Simulation summary

clean Ru(0001) surface, surface Ru atom (bonded to H and 9 Ru, and to C and Si of the adsorbate; 0.1 Å above the adsorbate-free surface's top heavy atom) beside reacted SiMe3(OEt) (split into C4H11OSi (on Ru) and CH3 (on Ru)), 0.99 nm⁻² coverage by PBEsol ΔSCF on r²SCAN+rVV10 geometries (remark: its lab check passed, but had no case like this; other products may be lower) => Ru 3d5/2 binding energy (referenced to the Fermi level, calibrated to one measured line) 279.80 eV, Ru 3d5/2 core-level shift with respect to the substrate line -0.19 eV
bare, unpassivated (110) RuAl, surface Ru atom (bonded to H, 6 Al and 4 Ru; level with the adsorbate-free surface's top heavy atom) beside reacted Si(OEt)4 (split into C6H15O3Si (on Al and Ru) and C2H5O (on Al and Ru)), 1.00 nm⁻² coverage by PBEsol ΔSCF on r²SCAN+rVV10 geometries (remark: its lab check passed, but had no case like this; its calibration, in a metal, may not carry over; other products may be lower) => Ru 3d5/2 binding energy (referenced to the Fermi level, calibrated to one measured line) 278.48 eV